Calculations on orthorhombic Sr₃In₂Ga₃ (Cmcm, #63) with r²SCAN yield an In-site Vzz of -3.53 ×10²¹ V/m², an EFG asymmetry parameter η at the In site of 0.71, an unsigned quadrupole coupling constant (QCC) of In of 65.8 MHz and a highest In NQR frequency of 10.5 MHz. Calculations on monoclinic C₁₆H₁₈O₂ (P2₁/c, #14) with r2SCAN+rVV10 yield an O-site Vzz of 17.3 ×10²¹ V/m², an EFG asymmetry parameter η at the O site of 0.69, an unsigned quadrupole coupling constant (QCC) of O of 10.7 MHz and a highest O NQR frequency of 2.98 MHz.